formula & space group & method & result \\
\hline
CoNbTi & Cmcm & r²SCAN & plasma frequency 3.97 eV; rms Fermi velocity 4.49 ×10⁵ m/s; resistivity times mean free path 15.2 ×10⁻¹⁶ Ω m²; lowest plasma frequency 3.18 eV; highest plasma frequency 4.51 eV; resistivity times mean free path along best axis 12.1 ×10⁻¹⁶ Ω m² \\
FeMn₅O₁₂ & C2/m & r2SCAN+U+rVV10 & mean electron effective mass 1.60 electron masses \\
AcRb₃Sb₂O₆ & P3̄m1 & r²SCAN & mean Bader charge (Rb) 0.84 e; mean Bader charge (Ac) 2.32 e; mean Bader charge (Sb) 1.71 e; mean Bader charge (O) -1.37 e \\
Re₂Tl₃NBr₁₀ & I4/mmm & r2SCAN+rVV10 & formation energy -0.64 eV per atom \\